A surface Hf atom (bonded to 6 O, and to Cl of the adsorbate; 2.0 Å below the adsorbate-free surface's top heavy atom) beside reacted SiMe3Cl (split into C3H9Si (on O) and Cl (on Hf)) on (-111)-oriented monoclinic HfO<sub>2</sub> after surface hydroxylation (2.3 × 10¹⁴ terminal and 2.3 × 10¹⁴ bridging OH groups/cm²) (surface coverage 0.76 nm⁻²) was studied in r2SCAN on r2SCAN+rVV10 geometries (remark: other products may be lower), where its ground-state partial charge on Hf from Bader analysis equals 2.62 e and its Bader charge on core-ionised Hf, counting the hole's positive charge equals 2.74 e.